Computed values

compound & system & functional & remark & electron work function [eV] \\
\hline
Zr$_4$SnSe$_{10}$ & V$_{Se}^{0}$ defect (site 1 of 5) in a sheet, 30-atom host supercell & optPBE-vdW & doubtful & 5.27 \\